Computed values

| Formula | Space group | Theory | Remark | Enthalpy of formation [eV per atom] |
|---|---|---|---|---|
| rhombohedral CdB2SiO6 | R-3, No. 148 | r²SCAN+rVV10 | - | -2.49 |
| cubic Pt7Ni | Fm-3m, No. 225 | HSE | - | -0.11 |
| tetragonal HfPtPdAg | I-4m2, No. 119 | HSE | - | -0.80 |
| hexagonal CsScTe2 | P6_3/mmc, No. 194 | DFT-LDA | - | -1.29 |
| orthorhombic Zr2Ni2Ga | Cmmm, No. 65 | SevenNet-l3i5 (machine-learned potential) | - | -0.58 |
| orthorhombic In2AlAs2Sb | Imm2, No. 44 | PET-OMat-S (machine-learned potential) | - | -0.22 |
| tetragonal Ti4MoPd3 | P4/mmm, No. 123 | DFT-LDA | doubtful: it includes the strain energy of another functional's geometry | -0.44 |
| SrYLiSe3 | Cmcm | PET-MAD-S 1.6 (machine-learned potential) | - | -2.08 |
| MgRh5 | P-62m | r²SCAN+D3(BJ) | - | -0.11 |
| monoclinic ScWN3 | P2_1/m, No. 11 | GGA-PBEsol | - | -1.04 |
| cubic Co3NiMn4 | Im-3m, No. 229 | HSE | - | -0.12 |
| orthorhombic InGa5NPSb4 | Pmm2, No. 25 | r²SCAN | - | -0.19 |
| InGaS2 | I4/mcm | SCAN | doubtful: it includes the strain energy of another functional's geometry | -0.64 |
| HfTaB4 | P6/mmm | revTPSS | - | -0.94 |
| orthorhombic Ca2PN3 | Cmc2_1, No. 36 | vdW-DF3-opt2 | - | -1.23 |
| tetragonal Ru2CuAl | P4mm, No. 99 | r²SCAN | - | -0.19 |
| hexagonal KZnAs | P6_3/mmc, No. 194 | GAM | - | -0.28 |
| monoclinic YScIn2N4 | P2/m, No. 10 | PET-OMAD-S (machine-learned potential) | - | -0.89 |
| PbBi2SnO6 | R3 | HSE | - | -1.16 |
| LuCo2B2 | Fddd | r²SCAN | - | -0.49 |
| monoclinic Ga2Sb2SeSTe4 | P2/m, No. 10 | HSE06+D3(BJ) | - | -0.23 |
| triclinic NbSe2Br2 | P-1, No. 2 | r²SCAN+D3(BJ)-ATM | - | -1.01 |
| Li2SnO3 | Cmc21 | WC | doubtful: it includes the strain energy of another functional's geometry | -1.79 |
| tetragonal YCuInGa4 | P4/mmm, No. 123 | HSE | doubtful: it includes the strain energy of another functional's geometry | -0.33 |